crystal & symmetry & system & theory & RPA-corrected iron vacancy formation energy [eV] \\
\hline
Fe$_{4}$AlSi$_{3}$ & Im$\bar{3}$m & neutral vacancy on the Fe sublattice & r2SCAN with the RPA's correction & 1.30 \\